According to DFT-PBEsol, substitutional B on the C site (site 1 of 2) in Hf4C3O in Cmmm, No. 65 (substituted fraction x = 1/12) has a substitution energy E_sub of 1.08 eV.
At the PET-OMAD-S+D3(BJ) (machine-learned potential) level, substitutional P on the S site (site 7 of 7) in ordered WS1.75Te0.25 in Pm, No. 6 (substituted fraction x = 1/28) shows a substitution energy E_sub of 1.50 eV.
At the DFT-HSE06 level, substitutional Cu on the Ca site in pyrochlore Ca2Nb2O7 (substituted fraction x = 1/8) (remark: doubtful: it includes the strain energy of another functional's geometry) shows a substitution energy E_sub of 5.69 eV.
At the DFT (LDA) level, substitutional Au on the Pd site in SrPd4In in F-43m, No. 216 (substituted fraction x = 1/16) (remark: doubtful: it includes the strain energy of another functional's geometry) shows a substitution energy E_sub of -0.12 eV.
According to optB88-vdW, substitutional Mg on the Sn site in AuInSn in P4_2/mmc, No. 131 (substituted fraction x = 1/8) (remark: doubtful: it includes the strain energy of another functional's geometry) has a substitution energy E_sub of -0.93 eV.
At the DFT-PBEsol level, substitutional Cr on the Si site in Mg2SiO4 in Cmc2_1, No. 36 (substituted fraction x = 1/6) shows a substitution energy E_sub of 2.66 eV.
According to DFT-r2SCAN, Al substituting for Pt in PtPd4InGe in P4/mmm (1 in 4) has a substitution energy E_sub of -0.75 eV.
According to N12, W substituting for Mo (next to 6 Se) in a sheet of NbMo2Se4Te2 (1 in 6) (remark: doubtful: it includes the strain energy of another functional's geometry) has a substitution energy E_sub of 0.47 eV.
At the DFT-PBEsol level, substitutional Nb on the Ti site in Ti2Ni2Ag in P4/mbm, No. 127 (substituted fraction x = 1/12) shows a substitution energy E_sub of 0.65 eV.
At the DFT-PBEsol level, Y substituting for Ca in CaCrF5 in C2/c (1 in 4) shows a substitution energy E_sub of -0.65 eV.
At the r2SCAN+rVV10 level, substitutional P on the Si site (site 2 of 3) in ordered Ge0.125Si0.875 in I-42m, No. 121 (substituted fraction x = 1/28) (remark: doubtful: it includes the strain energy of another functional's geometry) shows a substitution energy E_sub of 0.25 eV.
At the DFT-r2SCAN level, substitutional vanadium on the Zr site (next to 4 Hf, 4 Zn and 4 Zr) in HfZr4Zn3 in P4/mmm, No. 123 (substituted fraction x = 1/16) (remark: doubtful) shows a substitution energy E_sub of 0.57 eV.
According to SevenNet-l3i5 (machine-learned potential), substitutional Se on the As site in SC16 GaAs (substituted fraction x = 1/16) has a substitution energy E_sub of -0.57 eV.
According to r2SCAN+rVV10, substitutional Mg on the Ca site in CaCu3Se3 in R-3, No. 148 (substituted fraction x = 1/4) (remark: doubtful: it includes the strain energy of another functional's geometry) has a substitution energy E_sub of 1.97 eV.
At the SevenNet-0 (machine-learned potential) level, substitutional Pt on the Pd site (site 2 of 4) in Pd9Cu2Bi in P4/mmm, No. 123 (substituted fraction x = 1/18) shows a substitution energy E_sub of -0.15 eV.
According to OFR2, substitutional Ca on the Hf site in HfNi2Si2 in I4/mmm, No. 139 (substituted fraction x = 1/5) (remark: doubtful: it includes the strain energy of another functional's geometry) has a substitution energy E_sub of 0.79 eV.
According to DFT-PBEsol, Au substituting for Si in Co2HfSi2 in I4/mmm (1 in 10) has a substitution energy E_sub of 2.63 eV.
According to DFT-r2SCAN, substitutional Al on the Cd site in Ag2CdSnSe4 in Pm, No. 6 (substituted fraction x = 1/4) has a substitution energy E_sub of -1.21 eV.
According to rVV10, substitutional O on the S site in 2H-TaS2 in P6_3/mmc, No. 194 (substituted fraction x = 1/16) has a substitution energy E_sub of -1.77 eV.
At the DFT-HSE06 level, Sc substituting for Y in Ba2YPdO6 in Fm-3m (1 in 4) (remark: doubtful: the cells may be in different spin or electronic states, so their differences needn't come from the stated change) shows a substitution energy E_sub of -0.15 eV.
According to DFT-PBEsol, substitutional Rb on the Ba site in Ba2NbIrO6 in Fm-3m, No. 225 (substituted fraction x = 1/6) (remark: doubtful: two programs disagree under PBEsol) has a substitution energy E_sub of 2.99 eV.
At the MS-PBEl level, substitutional In on the Ag site in Au4Ag in I4/mmm, No. 139 (substituted fraction x = 1/5) (remark: doubtful: it includes the strain energy of another functional's geometry) shows a substitution energy E_sub of -0.39 eV.
According to DFT-r2SCAN, Cl substituting for S (next to 2 Ag and 2 As) in Ag2AsS3 in Cm (1 in 15) has a substitution energy E_sub of -1.26 eV.
At the TM level, substitutional Na on the Ca site in BaCaMg in C2/m, No. 12 (substituted fraction x = 1/12) (remark: doubtful: it includes the strain energy of another functional's geometry) shows a substitution energy E_sub of 0.10 eV.
According to DFT-PBEsol, substitutional Pb on the Al site in Ca3Al3Si2NbO14 in P321, No. 150 (substituted fraction x = 1/6) has a substitution energy E_sub of 6.85 eV.
According to DFT-PBEsol, substitutional Pb on the Ga site (next to 2 N) in Ga3NAs2 in C222_1, No. 20 (substituted fraction x = 1/12) (remark: doubtful: it relaxed to a cell whose proportions differ from the given one's by over 8%) has a substitution energy E_sub of 1.88 eV.
According to mBEEF, a substitutional Mo impurity in Si in Ia-3, No. 206 (substituted fraction x = 1/64) (remark: doubtful: it includes the strain energy of another functional's geometry) has a substitution energy E_sub of 2.09 eV.
According to optPBE-vdW, substitutional Ca on the Mg site in Mg2Pt6B in Fm-3m, No. 225 (substituted fraction x = 1/8) (remark: doubtful: it includes the strain energy of another functional's geometry) has a substitution energy E_sub of -0.50 eV.
According to DFT (LDA), substitutional Cd on the In site in In2GaP2Sb in I-4m2, No. 119 (substituted fraction x = 1/10) (remark: doubtful: it includes the strain energy of another functional's geometry) has a substitution energy E_sub of 0.39 eV.
At the DFT-r2SCAN level, substitutional Ca on the Ba site in BaNiO3 in P6_3mc, No. 186 (substituted fraction x = 1/6) (remark: doubtful) shows a substitution energy E_sub of 0.79 eV.
According to TPSS, S substituting for N (site 3 of 3) in Sc3Al2N5 in R-3m (1 in 20) (remark: doubtful: it includes the strain energy of another functional's geometry) has a substitution energy E_sub of 2.00 eV.
According to DFT-HSE06, Ag substituting for Cu in ZrNiCuAl in F-43m (1 in 8) (remark: doubtful: it includes the strain energy of another functional's geometry) has a substitution energy E_sub of 0.80 eV.